GaAlNAs in R3m, (112̄0) surface, 7.1 Å film / PBE / mean distance to the nearest neighbour 2.039 Å / distance between the film's outermost nuclei 6.715 Å / shortest distance between two atoms 1.854 Å
wurtzite magnesium telluride, (101̄0) surface, 8.0 Å film / PBE / mean distance to the nearest neighbour 2.739 Å / distance between the film's outermost nuclei 5.859 Å / shortest distance between two atoms 2.694 Å
TiNbO₄ in P4̄2₁m, (100) surface, 7.2 Å film / PBE / mean distance to the nearest neighbour 1.906 Å / distance between the film's outermost nuclei 6.747 Å / shortest distance between two atoms 1.833 Å
titania-II in Pbcn, (001) surface, 4.9 Å film / PBE / mean distance to the nearest neighbour 1.807 Å / distance between the film's outermost nuclei 4.014 Å / shortest distance between two atoms 1.800 Å
Al2SeS in R3m, sheet, 1 layer / PBE+D3(BJ) / mean distance to the nearest neighbour 2.384 Å / height between the outermost atoms 4.819 Å / lattice constant a 3.639 Å
MnP-type nickel monosilicide in Pnma, (001) surface, 8.3 Å film / PBEsol / mean distance to the nearest neighbour 2.251 Å / distance between the film's outermost nuclei 6.710 Å / shortest distance between two atoms 2.211 Å
Li4WO4 in I4/m, (101) surface, 8.8 Å film / PBE / mean distance to the nearest neighbour 1.890 Å / distance between the film's outermost nuclei 7.579 Å / shortest distance between two atoms 1.872 Å
NiSi2 in Fm-3m, (111) surface, 9.4 Å film / PBE / mean distance to the nearest neighbour 2.330 Å / distance between the film's outermost nuclei 7.612 Å / shortest distance between two atoms 2.320 Å
caesium iodide, thin (110)-oriented layer, about 10 Å thick, with K for the outermost Cs / PBE / mean distance to the nearest neighbour 3.825 Å / height between the outermost atoms 6.326 Å / distance from a replaced site to the nearest atom of the rest of the film 3.718 Å
L11 CuNi, (112̄0) surface, 6.2 Å film / PBEsol / mean distance to the nearest neighbour 2.394 Å / distance between the film's outermost nuclei 4.919 Å / shortest distance between two atoms 2.332 Å
NaCl-type strontia, (001) surface, 15.4 Å film / PBEsol / mean distance to the nearest neighbour 2.512 Å / distance between the film's outermost nuclei 12.78 Å / shortest distance between two atoms 2.474 Å
ScAlN2 in R3m, (11-20) surface, 9.8 Å film / r2SCAN / mean distance to the nearest neighbour 1.913 Å / distance between the film's outermost nuclei 8.452 Å / shortest distance between two atoms 1.812 Å
WTiO₄ in Cmmm, (010) surface, 6.9 Å film / PBE / mean distance to the nearest neighbour 1.938 Å / distance between the film's outermost nuclei 6.553 Å / shortest distance between two atoms 1.872 Å
niobium diarsenide in C2/m, (100) surface, 8.2 Å film / PBE / mean distance to the nearest neighbour 2.644 Å / distance between the film's outermost nuclei 6.479 Å / shortest distance between two atoms 2.592 Å
Si₂CGe in R3m, (112̄0) surface, 6.8 Å film / PBE / mean distance to the nearest neighbour 2.008 Å / distance between the film's outermost nuclei 6.797 Å / shortest distance between two atoms 1.839 Å
yttrium oxide iodide in P4/nmm, two-dimensional crystal, 2 layers / PBE+D3(BJ) / mean distance to the nearest neighbour 2.614 Å / height between the outermost atoms 15.13 Å / mean spacing of the layers 9.133 Å
Ag2CuSn in Pmmn, (100) surface, 9.4 Å film / PBE / mean distance to the nearest neighbour 2.834 Å / distance between the film's outermost nuclei 7.221 Å / shortest distance between two atoms 2.748 Å
AlBN₂ in R3m, (112̄0) surface, 4.3 Å film / PBE / mean distance to the nearest neighbour 1.578 Å / distance between the film's outermost nuclei 3.090 Å / shortest distance between two atoms 1.444 Å
3R-niobium disulphide, two-dimensional crystal, 2 layers / r²SCAN+D3(BJ) / mean distance to the nearest neighbour 2.473 Å / height between the outermost atoms 9.185 Å / mean spacing of the layers 6.078 Å
InSbSeTe₂ in R3m, two-dimensional crystal, 2 layers / PBE+D3(BJ) / mean distance to the nearest neighbour 2.931 Å / height between the outermost atoms 16.44 Å / mean spacing of the layers 9.649 Å
LiBiSeTe in Pmn21, (100) surface, 4.4 Å film / PBEsol / mean distance to the nearest neighbour 2.751 Å / distance between the film's outermost nuclei 3.788 Å / shortest distance between two atoms 2.541 Å
NaHg2 in P6/mmm, (10-11) surface, 10.7 Å film / PBE / mean distance to the nearest neighbour 3.090 Å / distance between the film's outermost nuclei 8.627 Å / shortest distance between two atoms 2.992 Å
zinc-blende FeN in F-43m, (110) surface, 6.0 Å film / PBE / mean distance to the nearest neighbour 1.775 Å / distance between the film's outermost nuclei 4.567 Å / shortest distance between two atoms 1.743 Å
delafossite PdCoO2 in R-3m, (11-20) surface, 7.0 Å film / PBEsol / mean distance to the nearest neighbour 1.877 Å / distance between the film's outermost nuclei 5.585 Å / shortest distance between two atoms 1.825 Å